Computed values

Ag3SiTe4 (I-42m), (100) surface, 15.4 Å film; DFT-PBEsol; density of states within about 0.2 eV of the Fermi energy: 0.438 states/eV per atom
nickel dioxide (R-3m, no. 166), 2D slab, 4 ML; HSE12; theoretical minimum direct band gap: 3.323 eV
LaAuAl3Ga3 (P4mm, no. 99); LAK; density of states within about 0.4 eV of the Fermi energy: 0.234 states/eV per atom
CaCu8Zn4 (C2/m, no. 12), indium replacing zinc (In_Zn), 1 out of 8; DFT (LDA); density of states within about 0.4 eV of the Fermi energy: 0.349 states/eV per atom
Sr2LaIr6Si6 (Fmmm, no. 69); DFT-r2SCAN; density of states within about 0.4 eV of the Fermi energy: 0.288 states/eV per atom; enthalpy of mixing ΔH_mix from the I4/mmm end members SrIr2Si2 and LaIr2Si2: 0.112 meV/atom
ordered Ba0.0625Sr0.9375 (P4/mmm, no. 123); SG4; density of states within about 0.4 eV of the Fermi energy: 1.393 states/eV per atom
ScZr2Zn5 (I4/mmm), (100) surface, 6.6 Å film; DFT (LDA) (remark: doubtful: it includes the strain energy of another functional's geometry); specific surface energy: 2.0 J/m2
ScHf2ZrN4 (P2/m, no. 10), neutral missing nitrogen atom (v_N) (next to 3 Hf, 1 Sc and 2 Zr), calculated in a cell of 32 atoms; SG4; density of states within about 0.4 eV of the Fermi energy: 0.282 states/eV per atom